At the HSE level, the vacancy-scandium pair (V_N–Sc_Al) in 2H-AlN (charge -2, spin 1/2, about C1 symmetry, nucleus: Al with 3 N at 1.95 to 1.98 Å, 2.77 Å from the atom with the most spin) (remark: the isotropic part lacks core polarization) shows a smallest-magnitude principal value of the ²⁷Al hyperfine tensor of 311 MHz, an intermediate-magnitude principal component of A(²⁷Al) of 315 MHz and a principal ²⁷Al hyperfine coupling of largest magnitude of 368 MHz.